Computed values

At the B1WC level, CuBiBaS3 in Cmcm shows a calculated smallest direct gap of 2.554 eV.